Q: What does PBEsol give for the (101) surface of Zr2Ir in I4/mcm (6.4 Å film)?
A: The mean distance to the nearest neighbour is 2.653 Å, the distance between the film's outermost nuclei is 4.733 Å and the shortest distance between two atoms is 2.619 Å.

Q: What does PBE give for the (100) surface of K4NaCl5 in C2/m (19.1 Å film)?
A: The mean distance to the nearest neighbour is 2.994 Å, the distance between the film's outermost nuclei is 18.86 Å and the shortest distance between two atoms is 2.862 Å.

Q: What does PBEsol give for a (001)-oriented surface of clinocervantite (diantimony tetroxide) (film 3.9 angstroms in thickness)?
A: The mean distance to the nearest neighbour is 1.943 Å, the distance between the film's outermost nuclei is 2.443 Å and the shortest distance between two atoms is 1.902 Å.

Q: What does PBE give for a 2D form of AlBN2?
A: The mean distance to the nearest neighbour is 1.540 Å, the height between the outermost atoms is 0.000 Å, the mean distance from B to its 3 nearest neighbours is 1.513 Å and the mean distance from Al to its 3 nearest neighbours is 1.769 Å.

Q: What does PBE give for a MnP-type zirconium monotelluride(100) slab in Pnma (film 14.8 angstroms in thickness)?
A: The mean distance to the nearest neighbour is 2.906 Å, the distance between the film's outermost nuclei is 14.32 Å and the shortest distance between two atoms is 2.858 Å.

Task: estimate the PBE result for an ordered Ga0.6Al0.4As0.8Sb0.2(010) slab in Imm2 (film 4.1 angstroms in thickness).
Answer: mean distance to the nearest neighbour 2.446 Å, distance between the film's outermost nuclei 2.963 Å and shortest distance between two atoms 2.407 Å

Task: estimate the r²SCAN result for a lithium metasilicate(110) slab in Cmc21 (film 14.0 angstroms in thickness).
Answer: mean distance to the nearest neighbour 1.703 Å, distance between the film's outermost nuclei 13.90 Å and shortest distance between two atoms 1.567 Å

Q: What does PBE give for a (001) film of AuGa (about 13 Å thick, with Al for the outermost Ga)?
A: The mean distance to the nearest neighbour is 2.628 Å, the height between the outermost atoms is 11.17 Å and the distance from a replaced site to the nearest atom of the rest of the film is 2.569 Å.

Q: What does PBEsol give for a rock-salt strontia(110) slab in Fm-3m (film 7.2 angstroms in thickness)?
A: The mean distance to the nearest neighbour is 2.371 Å, the distance between the film's outermost nuclei is 5.290 Å and the shortest distance between two atoms is 2.365 Å.

Q: What does r²SCAN give for a Cd2ZnSSe2(100) slab in I-4m2 (film 4.2 angstroms in thickness)?
A: The mean distance to the nearest neighbour is 2.424 Å, the distance between the film's outermost nuclei is 2.878 Å and the shortest distance between two atoms is 2.368 Å.

Q: What does PBEsol give for a cadmium germanium nitride(11-20) slab in P3m1 (film 9.9 angstroms in thickness)?
A: The mean distance to the nearest neighbour is 1.910 Å, the distance between the film's outermost nuclei is 9.014 Å and the shortest distance between two atoms is 1.744 Å.

Task: estimate the PBE+D3(BJ) result for a sheet of BaZrTe6 in Amm2 (1 layer).
Answer: mean distance to the nearest neighbour 3.094 Å, height between the outermost atoms 9.523 Å and lattice constant a 4.335 Å